DFT results

When NbRb3SeTe3 (R3m, rhombohedral) (-1.2% isotropic strain within the (0001) plane) is calculated with r²SCAN (remark: without LO-TO splitting), the top optical phonon is 316 cm-1.